r2SCAN predicts that RaCu2GeSe2S2 (space group P3121) has a shear elastic modulus of 29 GPa and a Young's modulus of 74 GPa. r2SCAN+rVV10 gives AgBi (space group Pmma) (no spin) an atomic volume of 24.3 Å³/atom. r2SCAN predicts that Ti3Cu4Sn4 (space group P-43m) has a magnetic moment of 0.00 μ_B/atom. HSE06 (on a learned potential's structures, which DFT didn't relax again where its forces were small, with any size correction from that potential's own relaxations, and in HSE06's lattice) predicts that normal spinel magnesium aluminate (ion: Cu, by: interstitial, directions: 1) (remark: here with no correction for the supercell's size) has a lowest barrier to long-range interstitial Cu migration with the HSE06 hybrid functional of 0.23 eV.